Simulation summary

According to r²SCAN+rVV10, HfMoPtS₆ (space group P3m1) has a lowest Γ-point phonon frequency excluding acoustic modes (imaginary reported as negative) of 23.78 cm-1.
According to DFT-r2SCAN, Mg₃ZnO₄ (space group R-3m) has an orientationally averaged effective hole mass (harmonic average) of 1.162 m0.
At the vdW-DF3-opt1 level, SnGe₂Si₃N₈ (space group R-3m) shows an electron effective mass m* of 0.27 m0.
At the PBEsol+D3(BJ) level, NaAgAl₂S₄ (space group I-4) ((001) in-plane biaxial strain of -1%) shows a calculated band gap of 2.3 eV.
At the r²SCAN+rVV10 level, bismuth telluride (space group C2/m) (remark: doubtful: it includes the strain energy of another functional's geometry) shows a ΔE relative to R-3m of 70.51 meV atom⁻¹.
At the DFT-PBEsol level, SeO2 (space group Ama2) (remark: without LO-TO splitting) shows a highest Γ-point phonon frequency of 889 cm-1.
At the vdW-DF3-opt1 level, Y2H2SeS3 (space group Pm) shows a V/N of 21 A^3/atom.
At the BLYP level, NiPtF6 (space group R-3) shows a maximum local spin moment of 1.640 μ_B.
At the TPSS level, MgPb₂SSe₂ (space group P3m1) shows an electron effective mass m* of 0.25 m0.
At the SevenNet-l3i5 (machine-learned potential) level, WCu₄Al₃ (space group I4/mmm) shows a formation energy per atom of -0.1 eV/atom.
At the DFT-PBEsol level, CsRbH2S2 (space group Pm) shows a V/N of 28 A^3/atom.
At the DFT-PBEsol level, LiScSn₂O₆ (space group R3) shows a bulk modulus B of 142 GPa.
According to DFT-r2SCAN, Mg₄BiSbAs₂O₁₂ (space group Amm2) has an electron effective mass m* of 0.82 m0.
According to DFT-r2SCAN, Ru6GeSi2 (space group P-62m) (on the lattice of Pd6GeSi2) has a net spin moment of 0.3 μ_B/atom.
At the DFT-r2SCAN level, Ti₃TaZn₂ (space group P-3m1) shows a near-Fermi-level density of states (DOS, window half-width ≈ 0.2 eV) of 1.191 states/eV per atom, a directionally averaged bare plasma frequency of 2.989 eV, a basal-plane Drude plasma energy ħω_p of 2.815 eV, a Drude plasma energy ħω_p along the c axis of 3.310 eV, a directionally averaged resistivity–mean free path product of 12.41 10⁻¹⁶ Ω m² and a basal-plane ρλ of 13.86 10⁻¹⁶ Ω m².
At the PET-OMAD-S (machine-learned potential) level, half-Heusler TiIrAs shows a formation energy per atom of -0.8 eV/atom.
At the PET-OMAD-S (machine-learned potential) level, GeSi₄ (space group Imma) shows a θD from elastic constants of 484.0 K.
At the DFT-HSE06 level, GaAl3As3Sb (space group P3m1) shows a formation energy per atom of -0.5 eV/atom.
According to HSE06+D3, Cu₂TeBr₆ (space group R-3) has a calculated lowest direct bandgap of 2.596 eV.
At the DFT-PBEsol level, BaGa₂Ge₂ (space group I4/mmm) (in the BaSn₂Ge₂ lattice) shows a mean nearest-neighbour distance of 2.986 Å and a mean Ga-site bond distance (CN = 4) of 2.789 Å.
According to PET-OMat-S (machine-learned potential), C11b Cr₂Al has a lowest Γ-point phonon frequency excluding acoustic modes (imaginary reported as negative) of 224.1 cm-1.
According to DFT-PBEsol, Mg₂Cu₃Ge (space group R-3m) has a bulk modulus B of 102 GPa.
According to DFT-HSE06, CsYTe₂ (space group R3m) (in the CsBiTe₂ lattice) has a calculated lowest direct bandgap of 2.722 eV.
At the DFT-r2SCAN level, InGa₅Bi₆ (space group P3m1) (-3% (0001) biaxial strain, out-of-plane dimension fixed) shows a calculated band gap of 0.0 eV.